the gas-phase reaction Si(CF3)4 → Si(CF3)3 + CF3
functional: a collision-limit estimate on ωB97M(2)//PBE0-D3(BJ)
remark: not checked against measurements
log10 of an upper bound on the high-pressure rate constant in s⁻¹ at 200 °C: -18.2
log10 of an upper bound on the high-pressure rate constant in s⁻¹ at 300 °C: -11.4
log10 of an upper bound on the high-pressure rate constant in s⁻¹ at 400 °C: -6.7

non-crystalline In–Ga–Zn oxide with [In]:[Ga]:[Zn] = 1:2:1, O atom (bonded to 3 In; to 3 In and 1 Ga without the defect; 3.99 Å from the defect) at an O vacancy holding one H (charge +1; as H on metal; the missing O was bonded to 3 In and 1 Ga; nearest metals In at 1.9 Å, In at 2.5 Å, In at 2.6 Å, Ga at 2.7 Å and Zn at 3.0 Å)
functional: HSE06 on r2SCAN geometries
remark: such values missed their lab check; a learned potential made the glass; includes a lasting rearrangement of the glass
¹⁷O quadrupolar coupling constant C_Q: 4.42 MHz